Calculated properties

Calculations on BrErMoO4 [P-1] with DFT (r2SCAN) yield a bulk modulus divided by modulus of rigidity of 2.10, a speed of sound (longitudinal) of 4.10 km/s, a transverse sound velocity of 2.21 km/s, a Debye sound velocity v_D of 2.47 km/s, a characteristic Debye temperature Θ of 284 K and a theoretical minimum κ_L of 0.71 W/mK.